Calculated properties

According to r2SCAN-D4//ωB97X-D3(BJ), the gas-phase dissociation SnMe2I2 → SnMeI2 + CH3 (remark: not checked against measurements) has a BDE(0 K) of 2.47 eV.
According to LAK on r2SCAN geometries, an O atom (bonded to 2 Ga and 1 Zn at 1.81 to 1.97 Å) in amorphous InGaZnO4 with a low mass density of 5.24 g cm⁻³ (defect-free, quenched sample 8) (remark: such values missed their lab check; a learned potential made the glass; the sign means little, as η is near 1) has a ¹⁷O C_Q of 4.03 MHz.
At the HSE06 on r2SCAN+rVV10 geometries level, Hf0.5Zr0.5O2 in the centrosymmetric orthorhombic Pbcn structure with aluminum substituting for 12.5% of the cations and fluorine for 6.25% of the anions (stress-free, one quasi-random Hf14Zr14Al4O60F4 cell) (remark: not checked against measurements; a more distorted form of the stress-free polar phase is lower) shows a highest occupied level relative to that of the polar Pca2_1 phase, aligned at the anions of -0.05 eV and a CBO with respect to the polar Pca21 phase, aligned at the anions of 0.08 eV.
According to r2SCAN-D4//ωB97X-D3(BJ), the gas-phase dissociative electron attachment e⁻ + Al(MeCp)Me2 → AlMe2⁻ + MeCp (remark: not checked against measurements) has a thermochemical reaction threshold ΔE(0 K) of 2.44 eV.
According to r2SCAN-D4//ωB97X-D3(BJ), gaseous PbOF2 (name: difluorooxolead) (remark: not checked against measurements; not a one-electron transition, so may not be a spectrum's first strong band) has a vertical detachment energy (VDE) of the anion of 4.38 eV.
According to LAK + Boltzmann transport with a constant mean free path, LiCo6Ge6 [P6/mmm] (r2SCAN structure) (remark: not checked against measurements) has a transverse orbital magnetoresistance Δρ/ρ at Bλ = 100 T nm (averaged over three axes) of 2.6 %, a transverse orbital magnetoresistance Δρ/ρ at Bλ = 1000 T nm (averaged over three axes) of 44 %, a relative resistivity change from orbital motion in a longitudinal magnetic field, averaged over three axes at Bℓ = 100 T nm of 1.5 % and a relative resistivity change from orbital motion in a longitudinal magnetic field, averaged over three axes at Bℓ = 1000 T nm of 26 %.
At the HSE level, substitutional copper in Ge (germanium) (net spin 2 μB at charge -1 and 1 μB at charge -2) (remark: the spin is unsure; such values missed their lab check) shows an emission linewidth at 0 K for electron capture by the -1 charge state of 0.08 eV and a photoluminescence linewidth at 0 K for recombination of a valence-band hole with the defect in charge state -2 of 0.04 eV.
According to B2GP-PLYP-D3(BJ)//ωB97X-D3(BJ), gaseous Mo(CO)(N2) (name: carbonyl(dinitrogen)molybdenum) (remark: the singlet is spin-contaminated, so the true gap may differ much; a ground state's spin is unsure) has an electronic energy of the S = 0 state relative to the S = 2 state of 0.04 eV.